DFT-LDA gives RbZn2AsSe [I-4m2] a heat of formation of -0.39 eV per atom.

DFT (PBEsol) gives spinel Fe$_{2}$O$_{4}$Zn (spins alternating (001) planes) (remark: doubtful) a density of states within about 0.4 eV of the Fermi energy of 0.782 states/eV per atom, a highest spin magnetic moment among all atomic sites of 1.076 μB and a ΔE relative to the FM-initialized calculation of -312.6 meV per Fe atom. Measurements on Fe2O4Zn (Fd-3m) find an ordered moment of 4 μB (for Fe, 4.2 K).

DFT (PBEsol) gives CoF$_{6}$K$_{2}$Ni [P4/mmm] (+0.5% biaxial strain in the (001) plane) (remark: doubtful: the run may have ended in a false, metastable or unconverged electronic or spin state) an atomic volume of 13.0 Å³/atom.

DFT (PBE) gives Co2PtPd [Cmmm] (+2% uniaxial strain along [001]) an atomic volume of 13.5 Å³/atom.

DFT-LDA predicts that GeO$_{4}$Ti [P2$_{1}$] (remark: doubtful) has a ρ of 3.152 g/cm³, a unit-cell edge length a of 5.502 angstrom, a unit cell dimension b of 4.895 angstrom and a cell parameter along the c axis of 7.218 angstrom.

BLYP gives TiTaO4 [R-3m] a density of states within about 0.2 eV of the Fermi energy of 0.686 states/eV per atom, a spin polarization near the Fermi level of 91.62 % and a highest spin magnetic moment among all atomic sites of 0.790 μB.

PBE+D2 gives Fe$_{2}$I$_{2}$O$_{5}$Sr$_{3}$ [I4/mmm] (remark: doubtful: it includes the strain energy of another functional's geometry) a heat of formation of -2.15 eV per atom.

DFT (r2SCAN) gives CMoW [Pnc2] (+3% uniaxial strain along [100], other dimensions held) a mean nearest-neighbour distance of 2.118 angstrom, a shortest W–neighbor distance in the first coordination shell of 2.117 angstrom and a d$_{max}$ from W to its first coordination shell of 2.143 angstrom.